Computed values

KBe4SbO7 [No. 156]
functional: r²SCAN
ρ: 4.13 g/cc
energy relative to competing phases: 108 meV atom⁻¹
cohesive energy: 5.39 eV per atom

CrVCl4 [No. 15]
functional: r²SCAN+U
ρ: 2.92 g/cc
energy relative to competing phases: 7 meV atom⁻¹

Mg2SnS4 [No. 121]
functional: r²SCAN
ρ: 2.75 g/cc
energy relative to competing phases: 59 meV atom⁻¹
cohesive energy: 3.75 eV per atom
experiment: Mg2SnS4 (orthorhombic, Pnma): density 3.237 g/cm³ (single crystal, calculated from X-ray cell)

AgTi2S4 [C2/m]
functional: r²SCAN
ρ: 4.12 g/cc
energy relative to competing phases: 19 meV atom⁻¹
cohesive energy: 4.71 eV per atom
D(E_F): 0.55 per eV per atom